DFT results

* K<sub>2</sub>TiF<sub>5</sub> in Pnma, #62, (101)-oriented surface, top layer 2 K, then KF<sub>2</sub>, from the bulk band edges: r²SCAN+U ionization energy 2.85 eV
* ordered ferroelectric Hf<sub>0.5</sub>Zr<sub>0.5</sub>O<sub>2</sub>, interstitial He diffusion, q=0: DFT-r2SCAN (remark: this method missed its lab check) migration barrier (within the (0 1 0) plane) 1.40 eV
* Sb2SeS2 in Pnma, (100) surface, ending in S over SbS: r²SCAN+rVV10 tensile surface stress averaged over directions 0.2 N/m
* BaY<sub>2</sub>S<sub>4</sub> in Pnma, #62, Ba_Y–Y_Ba double antisite, charge: 0: r²SCAN+rVV10 energy to exchange two nearby atoms 2.20 eV
* Zn3Sb2 in C2/m, (100) surface, ending in Zn over ZnSb: r²SCAN+rVV10 work function 3.84 eV
* ordered Sr<sub>0.75</sub>Ca<sub>0.25</sub>CuO<sub>2</sub> in Pmmm, #47, (111)-oriented surface, top layer SrO, then CuO, SrO, CuO and CaO, from the bulk band edges: DFT-r2SCAN ionization energy 4.01 eV
* SrMnF<sub>6</sub> in R-3m, #166, (10-10)-oriented surface, top layer F, then 2 F and SrMn, from the bulk band edges: r²SCAN+U ionization energy 9.77 eV
* Hf<sub>5</sub>Al<sub>3</sub>N in P6<sub>3</sub>/mcm, #193, (10-11)-oriented surface, top layer HfAl, then HfAl and HfAl: DFT-r2SCAN work function 3.84 eV